First-principles data

Crystal, Space group, System, Theory, Result
Hf2Se3, C2/c, -, v2-sregTM, density of states within about 0.2 eV of the Fermi level 0.446 states/eV per atom
orthorhombic CoTi₃, "Imm2, No. 44", -, HSE, density of states within about 0.2 eV of the Fermi level 0.722 states/eV per atom; mean Fermi velocity 2.050 10⁵ m/s
trigonal Sn₂Zn₂CaBa, "P3̄m1, No. 164", "(112̄0)-oriented surface, 4.7 Å thin film", optPBE-vdW, density of states within about 0.2 eV of the Fermi level 0.367 states/eV per atom
rhombohedral NiFe₃, "R3̄m, No. 166", "(0001)-oriented surface, 5.7 Å thin film", LDA, density of states within about 0.2 eV of the Fermi level 1.155 states/eV per atom; spin polarisation near the Fermi level -61.05 %; largest spin moment on one atom 3.029 μB